Crystal  System  Functional  Result
third transition state in the aqueous cleavage of the Ge-N bond of GeF3-NHGe(OH)3 (a cluster model of the oxidised surface of a nitride of Ge) by OH⁻  3 further explicit waters, etchant at 1 mol/L, associative path; at this point: Ge-O forms  B3LYP-D4/C-PCM  Ge–N(leaving group) distance 1.840 angstrom; magnitude of the imaginary frequency ν‡ 69 cm^-1; forming Ge–O bond distance 2.734 angstrom; angle between the incoming and leaving groups at the reaction center 80 °
first intermediate in the aqueous cleavage of the Ge-N bond of GeF3-NH2 (a cluster model of the oxidised surface of a nitride of Ge) by F⁻  3 further explicit waters, etchant at 1 mol/L, associative path; at this point: adduct  B3LYP-D4/C-PCM  Ge–N(leaving group) distance 1.810 angstrom; internuclear separation R(Ge–O) of the new bond 1.931 angstrom; angle subtended at the central atom by the added group and the leaving group 92 °